Calculated properties

With ωB97M-V/SMD//B3LYP-D4, we obtain for the first transition state in the aqueous cleavage of the Si-C bond of Si(OH)2F-CH2SiH3 (a cluster model of SiC or SiCO) by OH⁻ with N(CH3)4⁺ (3 further explicit waters, etchant at 1 mol/L, its parts already together, associative path; at this point: Si-O forms) a Si-C Wiberg bond order (bond to the leaving group) of 0.77, a net atomic charge of the silicon centre from intrinsic atomic orbitals of 1.84 e, a leaving C atom charge (IAO) of -1.12 e and a bond order (Wiberg) of the nascent Si–O bond of 0.15.